crystal; symmetry; case; method; result
ordered Cd0.125Zn0.875Se; F-43m; Se_i; r2SCAN with HSE06 band edges; "zero-phonon line for electron capture in charge state +1 1.81 eV; Franck–Condon relaxation energy on electron trapping by the +1 charge state 0.30 eV; average phonon energy for electron capture in charge state +1 23 meV; lower limit of the Huang-Rhys parameter for electron capture at q = +1 12.7; classical electron capture barrier for charge state +1 1.94 eV; Eem (radiative e⁻ capture, initial charge +1) 1.51 eV"
lanthanum vanadate; P21/c; Mo_V; r2SCAN with HSE06 band edges; "ZPL position for hole capture by a center of charge 0 4.04 eV; reorganisation energy λ for hole capture by a centre of charge 0 1.15 eV; ⟨ħω⟩ (h⁺ capture, initial q = 0) 74 meV; lower limit of the Huang-Rhys parameter for hole capture at q = 0 15.6; classical energy barrier for hole capture by multiphonon emission at charge 0 1.81 eV; PL peak position for radiative hole capture by the 0 charge state 2.88 eV"